Simulation summary

| formula | symmetry | case | theory | IP [eV] |
|---|---|---|---|---|
| LaZrF7 | P21 | (001) surface | r²SCAN | 10.34 |